First-principles data

Compound & Space group & Case & Functional & Remark & Result \\
\hline
cubic ruthenium aluminide (RuAl) & Pm$\bar{3}$m, no. 221 & K solute, rich limits set by the pure elements or spontaneous vacancies, ignoring other compounds & r2SCAN & this method missed its lab check; may not be converged with the cell's size; this route is in doubt & equilibrium E$_{a}$ for Ru-vacancy-assisted diffusion from the ground-state site, Ru-rich 3.55 eV; Q (V_Ru mechanism, equilibrium, Al-rich, from the most stable site) 2.13 eV \\
cubic ruthenium monosilicide (RuSi) & Pm$\bar{3}$m, no. 221 & Ca solute, rich limits set by the pure elements or spontaneous vacancies, ignoring other compounds & r2SCAN & this method missed its lab check; may not be converged with the cell's size; this route is in doubt & equilibrium E$_{a}$ for Ru-vacancy-assisted diffusion from the ground-state site, Ru-rich 6.47 eV; Q (V_Si mechanism, equilibrium, Ru-rich, from the most stable site) 2.70 eV; Q (V_Ru mechanism, equilibrium, Si-rich, from the most stable site) 5.65 eV; equilibrium E$_{a}$ for Si-vacancy-assisted diffusion from the ground-state site, Si-rich 2.97 eV \\
tetragonal Ru$_{2}$Al$_{3}$ & I4/mmm, no. 139 & Au solute, rich limits set by the pure elements or spontaneous vacancies, ignoring other compounds & r2SCAN & this method missed its lab check; this route is in doubt & equilibrium E$_{a}$ for Ru-vacancy-assisted diffusion from the ground-state site, Ru-rich 5.81 eV; Q (V_Al mechanism, equilibrium, Ru-rich, from the most stable site) 3.20 eV; Q (V_Ru mechanism, equilibrium, Al-rich, from the most stable site) 3.90 eV; equilibrium E$_{a}$ for Al-vacancy-assisted diffusion from the ground-state site, Al-rich 7.66 eV \\
cubic RuTi & Pm$\bar{3}$m, no. 221 & Hf solute, rich limits set by the pure elements or spontaneous vacancies, ignoring other compounds & optB86b-vdW on r²SCAN geometries & the same calculation in r2SCAN missed its lab check; may not be converged with the cell's size; this route is in doubt & equilibrium E$_{a}$ for Ru-vacancy-assisted diffusion from the ground-state site, Ru-rich 10.17 eV; Q (V_Ru mechanism, equilibrium, Ti-rich, from the most stable site) 5.58 eV \\